[r²SCAN] low-density amorphous structure of InGaZnO4 at 4.75 grams per cubic centimetre, O atom (bonded to 2 In and 1 Ga at 1.83 to 2.21 Å), pristine structure from quench run 8 (remark: such values missed their lab check; a learned potential made the glass): quadrupole coupling C_Q of ¹⁷O = 5.23 MHz, field-gradient asymmetry η = 0.27